Calculated properties

[LDA] Fe₃Al (triiron aluminide) [No. 225]: a-axis lattice constant = 5.541 Å [measured: a = 5.812 Å (cubic)]
[r²SCAN+rVV10] Heusler SnVNi₂: energy of cohesion = 4.71 eV/atom